DFT results

crystal, system, method, remark, isotropic ⁸⁷Sr hyperfine coupling a [MHz], axial ⁸⁷Sr hyperfine coupling b (A∥ = a + 2b) [MHz]
antiferrodistortive SrTiO3, "nearest-neighbor V_Ti–V_O pair, charge -1, spin 1/2, on the O site with 4 Sr and 2 Ti at a mean 2.49 Å, about C1 symmetry, nucleus: Sr with 11 O at 2.51 to 2.84 Å, 2.51 Å from the atom with the most spin", HSE06, this charge is never the stable one; some of the distortion may be the host's own; the isotropic part lacks core polarization, 2.69, -0.20